Computed values

## amorphous SiO2 with 4.1 OH/nm², band of the rock of CH2 bonded to C and N (mixed with the rock of CH3 bonded to C; rock of CH3 bonded to N; the higher in wavenumber of 2 such; 2 modes per cell) at the reacting site before the step O-H* + O-Hf(NEtMe)3* → (O)2Hf(NEtMe)2* + HNEtMe (earlier: Hf(NEtMe)4 binds at O-H and loses NEtMe as HNEtMe), 1.5 nm² cell
r2SCAN+rVV10 results
remark: one small patch, and a learned potential made the glass
contribution of the assigned motion to the band: 27 %